r²SCAN with semicore states run on amorphous InGaZnO4 of low density (5.24 g/cm³), O atom (bonded to 2 In and 1 Ga at 1.85 to 2.14 Å), defect-free, quenched sample 4 (remark: such values missed their lab check; a learned potential made the glass; the sign means little, as η is near 1) finished: ¹⁷O C_Q = -3.33 MHz
LAK on r²SCAN geometries run on amorphous InGaZnO_x (In/Ga/Zn molar ratio 2/1/1), O atom (bonded to 1 In and 2 Ga; to 1 In, 2 Ga and 1 Zn without the defect; 2.15 Å from the defect) at an O vacancy (charge 0; the missing O was bonded to 2 In, 1 Ga and 1 Zn; nearest metals Zn at 1.4 Å, In at 2.3 Å, In at 2.4 Å, Ga at 2.4 Å and Zn at 3.5 Å) (remark: such values missed their lab check; a learned potential made the glass; it may ionize in a larger cell) finished: ¹⁷O C_Q = -3.67 MHz
DFT (r2SCAN) run on In-Zn-O in the amorphous phase (In:Zn at. ratio 1:2), O atom (bonded to 2 In and 1 Zn; 2.49 Å from the defect) at an O vacancy (charge +2; the missing O was bonded to 2 In and 2 Zn; nearest metals In at 2.2 Å, Zn at 2.3 Å, Zn at 2.4 Å, In at 2.6 Å and Zn at 3.4 Å) (remark: such values missed their lab check; a learned potential made the glass; includes a lasting rearrangement of the glass) finished: ¹⁷O C_Q = 5.97 MHz, η (EFG) = 0.46
LAK on r²SCAN geometries run on amorphous InGaZnO_x (In/Ga/Zn molar ratio 1/4/1), O atom (bonded to 3 Ga and 1 Zn; 3.27 Å from the defect) at interstitial H (charge -1; as H on metal; nearest metals Ga at 1.6 Å, Zn at 2.5 Å, Ga at 2.7 Å, In at 2.9 Å and In at 3.3 Å) (remark: such values missed their lab check; a learned potential made the glass; usually not the lowest form at this charge; the sign means little, as η is near 1) finished: ¹⁷O C_Q = 2.29 MHz
DFT (r2SCAN) run on amorphous InGaZnO_x (In/Ga/Zn molar ratio 5/1/6), O atom (of a hydroxyl; neighbours Zn at 2.03 Å (which has 4 O), In at 2.29 Å (5 O); H at 0.988 Å; 0.99 Å from the defect) at interstitial H (charge -1; as a hydroxyl; nearest metals In at 2.6 Å, Zn at 2.6 Å, In at 2.7 Å, Zn at 2.7 Å and In at 2.8 Å) (remark: such values missed their lab check; a learned potential made the glass; the structure isn't a minimum in HSE06; it may ionize in a larger cell; metals trap two of the electrons, and in HSE06 such forms are almost never as stable as charge +1) finished: ¹⁷O C_Q = -5.39 MHz, η (EFG) = 0.52
DFT (r2SCAN) run on amorphous InGaZnO_x (In/Ga/Zn molar ratio 3/1/1), O atom (bonded to 1 In and 2 Ga; to 2 In and 2 Ga without the defect; 2.61 Å from the defect) at an O vacancy holding two H (charge +2; as one H on metal and a hydroxyl; the missing O was bonded to 1 In and 3 Zn; nearest metals In at 2.0 Å, Zn at 2.1 Å, Zn at 2.3 Å, Zn at 2.8 Å and Zn at 3.1 Å) (remark: such values missed their lab check; a learned potential made the glass) finished: ¹⁷O C_Q = 3.92 MHz, η (EFG) = 0.51
LAK on r²SCAN geometries run on amorphous InGaZnO_x (In/Ga/Zn molar ratio 1/1/2), O atom (bonded to 2 Ga and 1 Zn; 2.22 Å from the defect) at an O vacancy (charge +2; the missing O was bonded to 2 Ga and 1 Zn; nearest metals Ga at 2.1 Å, Zn at 2.4 Å, Zn at 3.1 Å, Ga at 3.2 Å and Zn at 3.5 Å) (remark: such values missed their lab check; a learned potential made the glass) finished: ¹⁷O C_Q = 4.83 MHz
LAK on r²SCAN geometries run on amorphous In2O3, O atom (bonded to 4 In; 2.40 Å from the defect) at an O vacancy holding two H (charge 0; as two H on metals; the missing O was bonded to 4 In; nearest metals In at 2.0 Å, In at 2.2 Å, In at 2.3 Å, In at 2.6 Å and In at 3.7 Å) (remark: such values missed their lab check; a learned potential made the glass) finished: ¹⁷O C_Q = -2.44 MHz
HSE06 on r²SCAN geometries run on amorphous In-Ga-Zn oxide (In:Ga:Zn = 5:1:3), O atom (bonded to 1 In and 2 Zn; 3.45 Å from the defect) at an O vacancy holding one H (charge +1; as H on metal; the missing O was bonded to 1 Ga and 2 Zn; nearest metals Ga at 1.8 Å, Zn at 2.0 Å, Zn at 2.3 Å, Zn at 2.9 Å and Zn at 3.2 Å) (remark: such values missed their lab check; a learned potential made the glass) finished: ¹⁷O C_Q = -2.10 MHz
DFT (r2SCAN) run on amorphous In-Zn oxide (In:Zn = 1:5), O atom (bonded to 1 In and 3 Zn at 2.01 to 2.12 Å), defect-free, quenched sample 2 (remark: such values missed their lab check; a learned potential made the glass; the sign means little, as η is near 1) finished: ¹⁷O C_Q = -2.87 MHz, η (EFG) = 0.98
HSE06 on r²SCAN geometries run on amorphous Ga2O3 (a-Ga2O3), O atom (bonded to 3 Ga; 3.15 Å from the defect) at an O vacancy (charge +2; the missing O was bonded to 3 Ga; nearest metals Ga at 2.1 Å, Ga at 2.4 Å, Ga at 3.0 Å, Ga at 3.2 Å and Ga at 3.5 Å) (remark: such values missed their lab check; a learned potential made the glass; the structure isn't a minimum in HSE06; includes a lasting rearrangement of the glass) finished: ¹⁷O C_Q = 5.71 MHz
LAK on r²SCAN geometries run on amorphous InGaZnO_x (In/Ga/Zn molar ratio 1/3/6), O atom (bonded to 1 In, 1 Ga and 2 Zn; 2.72 Å from the defect) at interstitial H (charge +1; as a hydroxyl; nearest metals Zn at 2.4 Å, Ga at 2.4 Å, Ga at 2.5 Å, Ga at 2.5 Å and Zn at 2.6 Å) (remark: such values missed their lab check; a learned potential made the glass; includes a lasting rearrangement of the glass) finished: ¹⁷O C_Q = 2.25 MHz
DFT (r2SCAN) run on amorphous InGaZnO_x (In/Ga/Zn molar ratio 2/2/1), O atom (of a hydroxyl; neighbours Zn at 1.98 Å (which has 4 O), In at 2.16 Å (5 O); H at 0.983 Å; 0.98 Å from the defect) at interstitial H (charge -1; as a hydroxyl; nearest metals In at 2.5 Å, Zn at 2.5 Å, In at 2.9 Å, Zn at 3.0 Å and In at 3.2 Å) (remark: such values missed their lab check; a learned potential made the glass; metals trap two of the electrons, and in HSE06 such forms are almost never as stable as charge +1; includes a lasting rearrangement of the glass) finished: ¹⁷O C_Q = 5.42 MHz, η (EFG) = 0.72
LAK on r²SCAN geometries run on amorphous In-Ga oxide (In:Ga = 3:1), O atom (bonded to 3 In and 1 Ga; to 2 In and 1 Ga without the defect; 2.71 Å from the defect) at interstitial H (charge -1; as H on metal; nearest metals Ga at 1.5 Å, In at 2.3 Å, In at 2.5 Å, In at 3.3 Å and Ga at 3.4 Å) (remark: such values missed their lab check; a learned potential made the glass; usually not the lowest form at this charge; includes a lasting rearrangement of the glass) finished: ¹⁷O C_Q = 3.28 MHz
LAK on r²SCAN geometries run on amorphous InGaZnO_x (In/Ga/Zn molar ratio 3/1/2), O atom (bonded to 2 In and 1 Ga; 3.38 Å from the defect) at interstitial H (charge +1; as a hydroxyl; nearest metals In at 2.6 Å, In at 2.6 Å, In at 2.7 Å, In at 3.1 Å and In at 3.3 Å) (remark: such values missed their lab check; a learned potential made the glass) finished: ¹⁷O C_Q = 4.93 MHz
HSE06 on r²SCAN geometries run on In-Zn-O in the amorphous phase (In:Zn at. ratio 1:1), O atom (bonded to 3 In and 1 Zn; to 2 In and 2 Zn without the defect; 2.73 Å from the defect) at an O vacancy holding two H (charge 0; as two H on metals; the missing O was bonded to 2 In and 1 Zn; nearest metals Zn at 1.9 Å, In at 2.0 Å, In at 2.1 Å, In at 3.1 Å and In at 3.4 Å) (remark: such values missed their lab check; a learned potential made the glass; includes a lasting rearrangement of the glass) finished: ¹⁷O C_Q = 2.03 MHz
DFT (r2SCAN) run on amorphous InGaZnO_x (In/Ga/Zn molar ratio 10/1/1), O atom (bonded to 3 In and 1 Zn; 2.80 Å from the defect) at interstitial H (charge -1; as H on metal; nearest metals Zn at 1.8 Å, In at 2.0 Å, In at 2.1 Å, Zn at 3.2 Å and In at 3.3 Å) (remark: such values missed their lab check; a learned potential made the glass; usually not the lowest form at this charge) finished: ¹⁷O C_Q = 2.39 MHz, η (EFG) = 0.50
LAK on r²SCAN geometries run on amorphous InGaZnO_x (In/Ga/Zn molar ratio 4/1/1), O atom (bonded to 3 In and 1 Ga; 3.18 Å from the defect) at an O vacancy holding two H (charge 0; as two H on metals; the missing O was bonded to 3 In and 1 Zn; nearest metals In at 2.1 Å, In at 2.1 Å, In at 2.1 Å, In at 3.3 Å and In at 3.8 Å) (remark: such values missed their lab check; a learned potential made the glass; includes a lasting rearrangement of the glass) finished: ¹⁷O C_Q = -1.83 MHz
HSE06 on r²SCAN geometries run on In-Zn-O in the amorphous phase (In:Zn at. ratio 1:3), O atom (bonded to 1 In and 3 Zn; 3.36 Å from the defect) at an O vacancy holding two H (charge +2; as one H on metal and a hydroxyl; the missing O was bonded to 1 In and 3 Zn; nearest metals Zn at 1.9 Å, Zn at 1.9 Å, In at 2.4 Å, Zn at 2.5 Å and Zn at 3.0 Å) (remark: such values missed their lab check; a learned potential made the glass) finished: ¹⁷O C_Q = -1.47 MHz
HSE06 on r²SCAN geometries run on amorphous InGaZnO_x (In/Ga/Zn molar ratio 1/2/1), O atom (bonded to 2 Ga and 1 Zn; 2.75 Å from the defect) at interstitial H (charge +1; as a hydroxyl; nearest metals Zn at 2.5 Å, Zn at 2.5 Å, Zn at 2.5 Å, Ga at 3.2 Å and Ga at 3.2 Å) (remark: such values missed their lab check; a learned potential made the glass) finished: ¹⁷O C_Q = 5.34 MHz
HSE06 on r²SCAN geometries run on Ga-Zn-O in the amorphous phase (Ga:Zn at. ratio 5:1), O atom (bonded to 3 Ga and 1 Zn at 1.96 to 2.15 Å), non-defective cell, melt-quench realization 1 (remark: such values missed their lab check; a learned potential made the glass) finished: ¹⁷O C_Q = 2.49 MHz